anti-CdI2-type ditantalum carbide, -1.2% biaxial strain in the (0001) plane; PET-MAD-S 1.6 (machine-learned potential); wavenumber of the lowest-lying optical phonon at the Brillouin zone centre (negative if imaginary) 112.7 cm-1
BiSbTe3, sheet, +2% biaxial strain in its plane; PET-MAD-S 1.6 (machine-learned potential); wavenumber of the lowest-lying optical phonon at the Brillouin zone centre (negative if imaginary) 39.55 cm-1
YZr (P-6m2); PET-MAD-S 1.6 (machine-learned potential); wavenumber of the lowest-lying optical phonon at the Brillouin zone centre (negative if imaginary) 94.71 cm-1
Sc<sub>2</sub>AlN<sub>3</sub> (Immm, orthorhombic), +1.5% biaxial strain in the (001) plane; r²SCAN; wavenumber of the lowest-lying optical phonon at the Brillouin zone centre (negative if imaginary) -142.6 cm-1
Al<sub>4</sub>P<sub>2</sub>AsSb (Pmm2, orthorhombic), -3% biaxial strain in the (010) plane, other dimensions held; r²SCAN; wavenumber of the lowest-lying optical phonon at the Brillouin zone centre (negative if imaginary) 71.32 cm-1
WMoSe4 (Pmmn), -1% uniaxial strain along [010]; GFN1-xTB (tight binding); wavenumber of the lowest-lying optical phonon at the Brillouin zone centre (negative if imaginary) 22.81 cm-1
β-trisilicon tetranitride, -3% uniaxial strain along [1-100]; vdW-DF-cx; wavenumber of the lowest-lying optical phonon at the Brillouin zone centre (negative if imaginary) 153.7 cm-1
In<sub>2</sub>GaS<sub>3</sub> (P-3m1, trigonal); PET-OMAD-S (machine-learned potential); wavenumber of the lowest-lying optical phonon at the Brillouin zone centre (negative if imaginary) 59.08 cm-1
InAuSb<sub>2</sub> (C2/m, monoclinic); MACE-MPA-0 (machine-learned potential); wavenumber of the lowest-lying optical phonon at the Brillouin zone centre (negative if imaginary) 29.45 cm-1
ordered PtGe<sub>0.25</sub>Si<sub>0.75</sub> (Pm, monoclinic); MACE-MPA-0 (machine-learned potential); wavenumber of the lowest-lying optical phonon at the Brillouin zone centre (negative if imaginary) 21.75 cm-1
O3-sodium cobalt oxide (R-3m, rhombohedral); PBE+U; wavenumber of the lowest-lying optical phonon at the Brillouin zone centre (negative if imaginary) 204.8 cm-1
WMoS<sub>2</sub>Se<sub>2</sub>, nanosheet, +2.25% biaxial strain in its plane; GGA-PBEsol; wavenumber of the lowest-lying optical phonon at the Brillouin zone centre (negative if imaginary) 111.0 cm-1